Calculated properties

compound & symmetry & case & functional & remark & ΔE_sub [eV] \\
\hline
Ca3GaO & Pm-3m & Cd substituting for Ga, 1 in 8 & PBEsol & doubtful & 0.61 \\